Simulation summary

We ran rev-vdW-DF2 on SnCl4 adsorbed on Ru(0001), with a quarter layer of O in hcp hollows (2×2) (coverage 0.99 per nm², reacted: split into SnCl3 (on O and Ru) and Cl (on Ru), 1 Sn-Cl bond opened) and found that its d_min(Cl_ads-Ru_surf) is 2.46 Å.